First-principles data

LT-TiPtGe, Fe substituting for Ti (Fe<sub>Ti</sub>), site fraction 1/8 / HSE / computed widest DOS gap near the Fermi level E<sub>F</sub> 0.934 eV / computed HOMO-LUMO energy gap ΔE<sub>HL</sub> 0.000 eV / total spin magnetic moment of the cell 4 Bohr magnetons / largest local spin magnetic moment μ<sub>spin</sub> 3.673 Bohr magnetons
K2TeS3 (P21/c), Nb substituting for Te, 1 in 4 / r²SCAN / substitutional energy -2.8 eV
ordered Mg<sub>0.5</sub>Zn<sub>0.5</sub>O (Pmc2<sub>1</sub>), neutral H interstitial (H<sub>i</sub>), cell size N<sub>atoms</sub> = 32 / MS0 / computed widest DOS gap near the Fermi level E<sub>F</sub> 1.676 eV / computed HOMO-LUMO energy gap ΔE<sub>HL</sub> 0.000 eV; vs experiment: Mg0.5Zn0.5O (alloy): band gap = 4.5 eV (film, metastable solid solution)
V<sub>4</sub>AuC<sub>2</sub>S (P-6m2), Ti substituting for vanadium (Ti<sub>V</sub>) (site 2 of 2), site fraction 1/16 / optPBE-vdW (remark: doubtful: it includes the strain energy of another functional's geometry) / substitutional energy -0.8 eV
TiSnS<sub>4</sub> (C2/m) / rev-vdW-DF2 / cell volume per atom 21 Å³/atom
TiV<sub>2</sub>N (P4/nmm), neutral vanadium antisite on the Ti site, 32-atom host supercell, chemical potentials taken from the elemental phases / r2SCAN+rVV10 / defect formation energy 1.2 eV
HfPt<sub>3</sub>Se<sub>8</sub> (P-3m1), neutral Pt monovacancy (V<sub>Pt</sub>) (site 2 of 2), cell size N<sub>atoms</sub> = 36 / SOGGA / average DOS within approximately ±0.4 eV of the Fermi level 0.333 states/eV per atom
Ti<sub>3</sub>PdPt<sub>2</sub>In<sub>3</sub> (P-6) / PBEsol+DMFT / largest persistent d-electron local moment in the paramagnet 0.416 Bohr magnetons / largest unscreened (instantaneous) d-shell local moment 1.667 Bohr magnetons / ratio of the quasiparticle effective mass to the band mass 1.471
In<sub>3</sub>Te<sub>4</sub> (R-3m), Cr substituting for In (Cr<sub>In</sub>) (site 1 of 2), site fraction 1/12 / r²SCAN / average DOS within approximately ±0.4 eV of the Fermi level 0.257 states/eV per atom / spin polarization around the Fermi energy 15.11 % / total spin magnetic moment of the cell 4.113 Bohr magnetons / largest local spin magnetic moment μ<sub>spin</sub> 3.731 Bohr magnetons
BaCuSi (P4/nmm), (100) surface, 4.2 Å film / HSE12+SOC (remark: doubtful: it includes the strain energy of another functional's geometry) / surface energy per unit area 0.7 J/m²
Nb<sub>2</sub>TiC<sub>3</sub> (C2/m), (010) slab, thickness t = 9.3 Å / GGA-PBEsol / surface energy per unit area 3.6 J/m²
ordered RuAl<sub>0.5</sub>Ga<sub>1.5</sub> (C2) / HSE03 / computed bandgap 0.4 eV